First-principles data

Q: What does SevenNet-l3i5 (machine-learned potential) give for Pb4Cd3TeS2Se4 [Cm, No. 8] (remark: doubtful: the cell and its end members may not have kept one structure)?
A: The energy of mixing from Pb4Cd3S3Se4 and Pb4Cd3Te3Se4 in the Cm structure is -2.899 meV/atom.